We ran PET-OMat-S (machine-learned potential) on WNi8 in I4/mmm (+2.4% uniaxial strain along [100], other dimensions held) and found that its energy relative to the unstrained cell is 6.930 meV/atom and its uniaxial stress, positive in tension is 7.861 GPa.